Computed values

Q: What does HSE06 (partly with r²SCAN force constants) + T-matrix and Boltzmann transport give for the point defect Feᵢ in alpha-aluminum oxide in R3̄c, #167 (q = +3, spin 1/2, defects at 1×10²⁶ m⁻³, phonon-electron scattering omitted, mean over crystal directions) (remark: the same calculation in r2SCAN missed its lab check on dopants that give free carriers; the defect's scattering is probably a little low; leaves out scattering by the defect's spin or reorientation)?
A: The reduction of the lattice thermal conductivity at 300 K is 28 % and the added thermal resistivity at 300 K is 10 m K/kW.

Q: What does PBEsol (partly with r²SCAN force constants) + T-matrix and Boltzmann transport give for Co on In's site in zinc-blende InAs in F-43m (charge -1, 3 unpaired electrons, no free-carrier scattering, 1e20 defects/cm³) (remark: the same calculation in r2SCAN missed its lab check on dopants that give free carriers; the defect's scattering is probably a little low; leaves out scattering by the defect's spin or reorientation; the host's gap nearly or wholly closes in this functional)?
A: The reduction of the lattice thermal conductivity at 300 K is 25 % and the added thermal resistivity at 300 K is 16 m K/kW.

Task: estimate the HSE06 (partly with r²SCAN force constants) + T-matrix and Boltzmann transport result for the point defect Cr_Zn in wurtzite zinc(II) oxide (q = +2, S = 2/2, n_def = 1×10²⁰ cm⁻³, without phonon–carrier scattering, orientational average) (remark: the same calculation in r2SCAN missed its lab check on dopants that give free carriers; the defect's scattering is probably a little low; leaves out scattering by the defect's spin or reorientation).
Answer: reduction of the lattice thermal conductivity at 300 K 25 % and added thermal resistivity at 300 K 6.2 m K/kW

Task: estimate the HSE06 (partly with r²SCAN force constants) + T-matrix and Boltzmann transport result for Fe on C's site in 3C-SiC in F-43m (charge +3, 3 unpaired electrons, Fe relaxed off the site, like an interstitial beside a vacancy, no free-carrier scattering, 1e20 defects/cm³) (remark: the same calculation in r2SCAN missed its lab check on dopants that give free carriers; the defect's scattering is probably a little low; leaves out scattering by the defect's spin or reorientation; may not be converged in the phonon mesh; from a small supercell, whose images affect the defect strongly).
Answer: reduction of the lattice thermal conductivity at 300 K 67 % and added thermal resistivity at 300 K 3.7 m K/kW

Q: What does r²SCAN + T-matrix and Boltzmann transport give for the point defect Ruᵢ in silicon-I (neutral charge state, spin moment 2 μ_B, defect density 1×10²⁰ cm⁻³) (remark: this method missed its lab check; leaves out scattering by the defect's spin or reorientation)?
A: The reduction of the lattice thermal conductivity at 300 K is 59 % and the added thermal resistivity at 300 K is 8.6 m K/kW.

Q: What does r²SCAN + T-matrix and Boltzmann transport give for the point defect Sn_P in cubic aluminium phosphide (charge state +1, 2 unpaired electrons, free-carrier scattering neglected, defect concentration 1 × 10²⁰ cm⁻³) (remark: this method missed its lab check on dopants that give free carriers; the defect's scattering is probably a little low; leaves out scattering by the defect's spin or reorientation; rough, as its electronic state depends on the k-points)?
A: The reduction of the lattice thermal conductivity at 300 K is 73 % and the added thermal resistivity at 300 K is 26 m K/kW.

Q: What does HSE06 (partly with r²SCAN force constants) + T-matrix and Boltzmann transport give for the point defect Pᵢ in c-boron arsenide (+1 charge state, 1 × 10²⁰ defects per cm³, excluding phonon scattering by free carriers) (remark: the same calculation in r2SCAN missed its lab check on dopants that give free carriers; from a small supercell, whose images affect the defect strongly)?
A: The reduction of the lattice thermal conductivity at 300 K is 95 % and the added thermal resistivity at 300 K is 11 m K/kW.